DFT results

Within r²SCAN, Rh2Te in P-62m is found to have a reflectivity at 450 nm of 54 %, a reflectivity at 550 nm of 51 %, a reflectivity at 633 nm of 53 % and a reflectivity at 650 nm of 55 %. Within r²SCAN, YRhPt4 in Cmmm is found to have a reflectivity at 450 nm of 61 %, a reflectivity at 550 nm of 63 %, a reflectivity at 633 nm of 66 % and a reflectivity at 650 nm of 67 %. SrPd3Si in P4/nmm was studied in r²SCAN, where its reflectivity at 450 nm equals 47 %, its reflectivity at 550 nm equals 59 %, its reflectivity at 633 nm equals 57 % and its reflectivity at 650 nm equals 57 %. Within r²SCAN, AgLuSi in P-62m is found to have a reflectivity at 450 nm of 46 %, a reflectivity at 550 nm of 46 %, a reflectivity at 633 nm of 47 % and a reflectivity at 650 nm of 48 %. Pd12AlSn3 in P4/mmm was studied in r²SCAN, where its reflectivity at 450 nm equals 63 %, its reflectivity at 550 nm equals 67 %, its reflectivity at 633 nm equals 65 % and its reflectivity at 650 nm equals 65 %. Ca3MgPt3 in Cmcm was studied in r²SCAN, where its reflectivity at 450 nm equals 35 %, its reflectivity at 550 nm equals 44 %, its reflectivity at 633 nm equals 52 % and its reflectivity at 650 nm equals 53 %. Pt2Zn in P2/m was studied in r²SCAN, where its reflectivity at 450 nm equals 58 %, its reflectivity at 550 nm equals 62 %, its reflectivity at 633 nm equals 64 % and its reflectivity at 650 nm equals 64 %. Within r²SCAN, AgGa2Ni2 in P4/mbm is found to have a reflectivity at 450 nm of 48 %, a reflectivity at 550 nm of 54 %, a reflectivity at 633 nm of 56 % and a reflectivity at 650 nm of 54 %.